| Compound | Space group | Functional | Result | experiment |
|---|---|---|---|---|
| Pd15Ga4Bi | P4/mmm | DFT-r2SCAN | plasma energy ħω_p 3.08 eV; Fermi velocity v$_{F}$ (rms) 2.91 ×10⁵ m/s; ρ$_{0λ}$ product 17.6 ×10⁻¹⁶ Ω m²; ħω_p,min 2.37 eV; largest principal plasma frequency 3.38 eV; ρ × λ (best axis) 14.6 ×10⁻¹⁶ Ω m² | - |
| Se$_{2}$S | P2$_{1}$ | r²SCAN+rVV10 | bulk elastic modulus 17 GPa | - |
| Ca$_{2}$Ga$_{7}$Ge | P-4m2 | DFT-r2SCAN | calculated band-gap energy 0.00 eV | - |
| Ca$_{3}$Ir$_{2}$Ge$_{2}$ | Pbcm | DFT-r2SCAN | plasma energy ħω_p 1.94 eV; Fermi velocity v$_{F}$ (rms) 3.07 ×10⁵ m/s; ρ$_{0λ}$ product 43.5 ×10⁻¹⁶ Ω m²; ħω_p,min 1.16 eV; largest principal plasma frequency 2.40 eV; ρ × λ (best axis) 31.4 ×10⁻¹⁶ Ω m² | - |
| FeCo$_{5}$ | P-1 | DFT-r2SCAN | iron site moment 2.92 μ_B | - |
| lithium pyrosilicate | P-42$_{1}$m | DFT-r2SCAN | average Bader volume per Li atom 3.1 Å3; average Bader volume per Si atom 2.8 Å3; average Bader volume per O atom 17.0 Å3 | - |
| Y$_{4}$Co$_{7}$Si$_{6}$ | Im-3m | DFT-r2SCAN | Co–Si nearest-neighbor distance 2.36 angstrom; Y–Co nearest-neighbor distance 2.83 angstrom | - |
| Ti$_{5}$Co$_{6}$In | Cmmm | DFT-r2SCAN | Ti–Co nearest-neighbor distance 2.50 angstrom; Co–In nearest-neighbor distance 2.67 angstrom | - |
| Cs$_{3}$PaPu$_{3}$Se$_{8}$ | R-3m | r²SCAN+rVV10 | average Bader volume per Cs atom 38.6 Å3; average Bader volume per Pa atom 21.4 Å3; average Bader volume per Pu atom 22.0 Å3; average Bader volume per Se atom 38.2 Å3 | - |
| LaAg12 | I4/mmm | DFT-r2SCAN | stiffness matrix element C$_{11}$ 147 GPa; stiffness matrix element C$_{12}$ 57.8 GPa; stiffness matrix element C$_{13}$ 69.1 GPa; stiffness matrix element C$_{33}$ 135 GPa; stiffness matrix element C$_{44}$ 23.0 GPa; stiffness matrix element C$_{66}$ 14.9 GPa | - |
| NH$_{4}$FeCl$_{3}$ | P1 | r²SCAN+U+rVV10 | E_above_hull 0.0 meV atom⁻¹; mass per unit volume 2.38 g/cc | - |
| Fr$_{4}$RhO$_{4}$ | C2/m | r²SCAN+rVV10 | electron density-of-states effective mass 5.1 m_e; conduction-band effective DOS at room temperature 2.9e+20 cm^-3; separation between the lowest conduction band and the next one of the same spin 0.00 eV; effective mass of holes 20 m_e; valence-band density-of-states effective mass 11 m_e; hole effective density of states (Nv) at room temperature 9.8e+20 cm^-3 | - |
| K$_{3}$Tl$_{5}$Br$_{8}$ | R-3m | r²SCAN+rVV10 | average Bader charge of K 0.84 e; average Bader charge of Tl 0.67 e; average Bader charge of Br -0.73 e | - |
| YAgGa | P-6m2 | DFT-r2SCAN | reflectivity at 450 nm 38 %; reflectivity at 550 nm 55 %; reflectivity at 633 nm 58 %; reflectivity at 650 nm 58 % | - |
| CeCrZrO$_{6}$ | P4$_{2}$nm | r²SCAN+U | main component V$_{zz}$ of the EFG tensor at Cr -8.09 ×10²¹ V/m²; asymmetry parameter η of the Cr EFG tensor 0.56; absolute value of eQV_zz/h at the chromium nucleus 29.4 MHz; highest nuclear quadrupole resonance frequency of chromium 15.4 MHz; main component V$_{zz}$ of the EFG tensor at Zr 7.43 ×10²¹ V/m²; asymmetry parameter η of the Zr EFG tensor 0.15 | - |
| Sc$_{3}$OsZn$_{2}$ | Cmmm | DFT-r2SCAN | number of 3d electrons per scandium atom in filled states 2.0; band center ε_3d − E$_{F}$ of occupied Sc states -1.88 eV; number of 5d electrons per osmium atom in filled states 7.3; band center ε_5d − E$_{F}$ of occupied Os states -2.15 eV; number of 3d electrons per zinc atom in filled states 9.9; band center ε_3d − E$_{F}$ of occupied Zn states -7.28 eV | - |
| FeNi$_{5}$Zn$_{2}$ | I4/mmm | DFT-r2SCAN | stiffness matrix element C$_{11}$ 261 GPa; stiffness matrix element C$_{12}$ 129 GPa; stiffness matrix element C$_{13}$ 162 GPa; stiffness matrix element C$_{33}$ 235 GPa; stiffness matrix element C$_{44}$ 132 GPa; stiffness matrix element C$_{66}$ 120 GPa | - |
| face-centered cubic rubidium | - | DFT-r2SCAN | average Bader volume per Rb atom 92.5 Å3 | - |
| Cs$_{2}$OsH$_{7}$ | C2/c | DFT-r2SCAN | hole mass 6° off [10−1] 23 m_e; b-axis hole effective mass 39 m_e; hole mass 12° off [101] 47 m_e | - |
| C$_{10}$H$_{4}$N$_{2}$S$_{6}$ | P-1 | r²SCAN+rVV10 shifted to the HSE06 gap | calculated onset energy in excess of the band gap E$_{g}$ 0.00 eV; E$_{onset}$ (direct absorption, α = 10/μm) 3.28 eV; linear absorption coefficient (direct transitions, 589 nm) 1.7 per μm; photovoltaic efficiency limit of a 0.5 μm film from direct optical transitions 27.8 % | - |
| Cs$_{2}$RbTl$_{3}$Br$_{6}$ | C2/m | r²SCAN+rVV10 | b-axis hole effective mass 2.2 m_e; m$_{h}$* along c 2.2 m_e; hole effective mass along a* 11 m_e | - |
| ZnAlMoO$_{4}$ | Cmcm | r²SCAN+U | heat of formation -2.34 eV per atom | - |
| body-centered orthorhombic beryllium hydride | - | r²SCAN shifted to the HSE06 gap | long-wavelength limit of the optical refractive index n$_{∞}$ 1.73; high-frequency relative permittivity 2.98; real part of the complex refractive index at 589 nm 1.76; birefringence in the long-wavelength limit 0.022; Δn(589 nm) 0.024; Abbe number V$_{d}$ 39 | BeH2 (phase not stated): refractive index 1.648 (at 589 nm) |
| Rb$_{3}$Na$_{3}$MgI$_{8}$ | R-3m | r²SCAN+rVV10 | Mg–I nearest-neighbor distance 2.98 angstrom; Na–I nearest-neighbor distance 3.20 angstrom; Rb–I nearest-neighbor distance 3.59 angstrom | - |